First-principles data

1. VCo (P2/m): DFT (r2SCAN) D(E) averaged from about 0.4 eV below to about 0.4 eV above E$_F$ 0.826 states/eV per atom, highest Gamma-point phonon wavenumber of the calculated cell 318.7 cm-1